CaAu (Cmcm, orthorhombic), neutral Ca vacancy, 24-atom cell
functional: r2SCAN
D(E) averaged from about 0.4 eV below to about 0.4 eV above E_F: 0.467 states/eV per atom